Computed values

face-centered tetragonal indium metal(001) slab, 13.7 Å film / PBE (remark: doubtful) / density of states within about 0.2 eV of the Fermi level: 0.462 states/eV per atom